DFT results

HSE06 hybrid DFT gives a neutral vacant S site (Va_S) in rhombohedral KBiSSe in R3m (calculated in a cell of 28 atoms) a mean radial displacement of the defect's first coordination shell (positive outward) of -0.020 Å and a largest displacement magnitude among host-lattice atoms of 0.189 Å.
r2SCAN meta-GGA gives neutral antisite Ba on the Sr sublattice (Ba_Sr) in hexagonal Ba₃Sr₂Al₅Sn in P6̄m2 (calculated in a cell of 33 atoms) a mean radial displacement of the defect's first coordination shell (positive outward) of 0.015 Å and a largest displacement magnitude among host-lattice atoms of 0.143 Å.
DFT (PBEsol) gives a neutral vacant Mo site (Va_Mo) (site 2 of 4) in triclinic molybdenum trioxide in P1 (calculated in a cell of 32 atoms) a mean radial displacement of the defect's first coordination shell (positive outward) of -0.457 Å and a largest displacement magnitude among host-lattice atoms of 2.369 Å.
r2SCAN meta-GGA predicts that neutral antisite Au on the La sublattice (Au_La) (14-fold site) in tetragonal La₅Pd₂Au in I4/mcm (calculated in a cell of 32 atoms) has a mean radial displacement of the defect's first coordination shell (positive outward) of -0.125 Å and a largest displacement magnitude among host-lattice atoms of 0.323 Å.
r2SCAN meta-GGA gives a neutral vacant vanadium site (Va_V) (site 1 of 4) in orthorhombic V₆WGe in Amm2 (calculated in a cell of 32 atoms) a mean radial displacement of the defect's first coordination shell (positive outward) of -0.072 Å and a largest displacement magnitude among host-lattice atoms of 0.142 Å.
r2SCAN meta-GGA predicts that neutral antisite Zr on the Fe sublattice (Zr_Fe) in tetragonal ZrTi₃Fe₄ in P4/mmm (calculated in a cell of 32 atoms) (remark: doubtful: the result may have an error that comes from the set-up or the analysis) has a mean radial displacement of the defect's first coordination shell (positive outward) of 0.068 Å.
r2SCAN meta-GGA gives neutral antisite Co on the Pd sublattice (Co_Pd) in delafossite PdCoO₂ (calculated in a cell of 28 atoms) a mean radial displacement of the defect's first coordination shell (positive outward) of -0.065 Å and a largest displacement magnitude among host-lattice atoms of 0.065 Å.
r2SCAN meta-GGA gives a neutral As vacancy in ThAsS in P4/nmm (24-atom cell) a mean radial displacement of the defect's first coordination shell (positive outward) of -0.032 Å and a largest displacement magnitude among host-lattice atoms of 0.063 Å.
r2SCAN meta-GGA predicts that a neutral vacant Al site (Va_Al) in hexagonal Sc₃AlN₂ in P6₃/mmc (calculated in a cell of 48 atoms) has a mean radial displacement of the defect's first coordination shell (positive outward) of -0.003 Å and a largest displacement magnitude among host-lattice atoms of 0.159 Å.
r2SCAN meta-GGA predicts that a neutral vacant Ca site (Va_Ca) (next to 3 In, 3 Ir and 7 Sn) in monoclinic Ca₂Ir₂InSn₃ in Cm (calculated in a cell of 32 atoms) has a mean radial displacement of the defect's first coordination shell (positive outward) of -0.041 Å and a largest displacement magnitude among host-lattice atoms of 0.092 Å.
r2SCAN meta-GGA predicts that a neutral vacant Si site (Va_Si) (site 2 of 7) in monoclinic TiSi₇C₈ in Cm (calculated in a cell of 32 atoms) (remark: doubtful: the cell, or its vacuum, may be too small for this result) has a mean radial displacement of the defect's first coordination shell (positive outward) of 0.609 Å and a largest displacement magnitude among host-lattice atoms of 1.173 Å.
r2SCAN meta-GGA gives a neutral vacant K site (Va_K) (site 2 of 2) in monoclinic K₂SnHfSe₄ in P2/m (calculated in a cell of 32 atoms) a mean radial displacement of the defect's first coordination shell (positive outward) of 0.021 Å and a largest displacement magnitude among host-lattice atoms of 0.150 Å.
r2SCAN meta-GGA predicts that a neutral vacant Cd site (Va_Cd) (next to 1 S and 3 Te) in monoclinic CdZn₃STe₃ in Pm (calculated in a cell of 32 atoms) has a mean radial displacement of the defect's first coordination shell (positive outward) of -0.186 Å and a largest displacement magnitude among host-lattice atoms of 0.278 Å.
r2SCAN meta-GGA gives a neutral P vacancy in In4PAs2Sb in P-4m2 (32-atom cell) a mean radial displacement of the defect's first coordination shell (positive outward) of -0.203 Å and a largest displacement magnitude among host-lattice atoms of 0.235 Å.
DFT (PBEsol) gives a neutral Ag-on-Pt antisite in Pt2AgSn4 in R-3m (28-atom cell) a mean radial displacement of the defect's first coordination shell (positive outward) of 0.052 Å and a largest displacement magnitude among host-lattice atoms of 0.096 Å.
r2SCAN meta-GGA gives neutral antisite P on the Sc sublattice (P_Sc) (15-fold site) in hexagonal Sc₂Ni₁₂P₇ in P6̄ (calculated in a cell of 42 atoms) a mean radial displacement of the defect's first coordination shell (positive outward) of 0.006 Å and a largest displacement magnitude among host-lattice atoms of 0.155 Å.
r2SCAN meta-GGA predicts that neutral antisite Ni on the Ti sublattice (Ni_Ti) (next to 5 Ge) in monoclinic Ti₄NbNi₃Ge₄ in Pm (calculated in a cell of 24 atoms) has a mean radial displacement of the defect's first coordination shell (positive outward) of -0.081 Å and a largest displacement magnitude among host-lattice atoms of 0.099 Å.
r2SCAN meta-GGA gives a neutral vacant Cu site (Va_Cu) in cubic PtPd₆Cu in Fm3̄m (calculated in a cell of 32 atoms) a mean radial displacement of the defect's first coordination shell (positive outward) of -0.011 Å and a largest displacement magnitude among host-lattice atoms of 0.011 Å.
r2SCAN+D3(BJ) predicts that a neutral vacant Se site (Va_Se) (site 2 of 5) in monoclinic Hf₄S₃Se₅ in Pm (calculated in a cell of 24 atoms) has a mean radial displacement of the defect's first coordination shell (positive outward) of 0.050 Å and a largest displacement magnitude among host-lattice atoms of 0.054 Å.
r2SCAN meta-GGA gives a neutral vacant N site (Va_N) in hexagonal Y₄SnN₂S in P6̄m2 (calculated in a cell of 32 atoms) a mean radial displacement of the defect's first coordination shell (positive outward) of 0.091 Å and a largest displacement magnitude among host-lattice atoms of 0.099 Å.
r2SCAN meta-GGA gives a neutral vacant Si site (Va_Si) in tetragonal ScNbSi in I4/mmm (calculated in a cell of 30 atoms) a mean radial displacement of the defect's first coordination shell (positive outward) of 0.057 Å and a largest displacement magnitude among host-lattice atoms of 0.108 Å.
r2SCAN meta-GGA gives a neutral vacant Zn site (Va_Zn) in tetragonal NiAu₂Zn in P4/mmm (calculated in a cell of 32 atoms) a mean radial displacement of the defect's first coordination shell (positive outward) of -0.025 Å and a largest displacement magnitude among host-lattice atoms of 0.113 Å.
r2SCAN meta-GGA predicts that a neutral vacant C site (Va_C) in monoclinic sodium trithiocarbonate in C2/c (calculated in a cell of 36 atoms) has a mean radial displacement of the defect's first coordination shell (positive outward) of -0.343 Å and a largest displacement magnitude among host-lattice atoms of 1.068 Å.
r2SCAN meta-GGA predicts that a neutral Ga vacancy (next to 6 Cu, 7 Ga and 1 Sc) in ScCu5Ga7 in C2 (26-atom cell) has a mean radial displacement of the defect's first coordination shell (positive outward) of -0.058 Å and a largest displacement magnitude among host-lattice atoms of 0.247 Å.
HSE06 hybrid DFT predicts that a neutral vacant N site (Va_N) in rhombohedral CsCdN₃O₆ in R3 (calculated in a cell of 33 atoms) has a mean radial displacement of the defect's first coordination shell (positive outward) of -0.609 Å and a largest displacement magnitude among host-lattice atoms of 0.986 Å.
r2SCAN meta-GGA predicts that a neutral vacant Pd site (Va_Pd) in orthorhombic PdAu in Pmma (calculated in a cell of 32 atoms) has a mean radial displacement of the defect's first coordination shell (positive outward) of -0.036 Å and a largest displacement magnitude among host-lattice atoms of 0.077 Å.
r2SCAN+D3(BJ) predicts that a neutral vacant S site (Va_S) (6-fold site) in rhombohedral Zr₅P₂S₄ in R3̄m (calculated in a cell of 33 atoms) has a mean radial displacement of the defect's first coordination shell (positive outward) of 0.044 Å and a largest displacement magnitude among host-lattice atoms of 0.099 Å.
r2SCAN meta-GGA gives a neutral Y vacancy in YOs3B2 in P6/mmm (36-atom cell) a mean radial displacement of the defect's first coordination shell (positive outward) of -0.002 Å and a largest displacement magnitude among host-lattice atoms of 0.373 Å.
r2SCAN meta-GGA gives a neutral vacant Ga site (Va_Ga) in rock-salt gallium phosphide in Fm3̄m (calculated in a cell of 32 atoms) a mean radial displacement of the defect's first coordination shell (positive outward) of 0.144 Å and a largest displacement magnitude among host-lattice atoms of 0.144 Å.
HSE06 hybrid DFT gives a neutral S vacancy (site 1 of 3) in Mg2Zn3S5 in I-4m2 (50-atom cell) a mean radial displacement of the defect's first coordination shell (positive outward) of -0.279 Å and a largest displacement magnitude among host-lattice atoms of 0.342 Å.
r2SCAN meta-GGA gives a neutral Te vacancy in Cd4S3Te in P-4m2 (32-atom cell) a mean radial displacement of the defect's first coordination shell (positive outward) of -0.413 Å and a largest displacement magnitude among host-lattice atoms of 0.749 Å.
r2SCAN meta-GGA predicts that a neutral Rh-on-Pt antisite in ScRh2PtB in P4/mmm (30-atom cell) has a mean radial displacement of the defect's first coordination shell (positive outward) of -0.040 Å and a largest displacement magnitude among host-lattice atoms of 0.045 Å.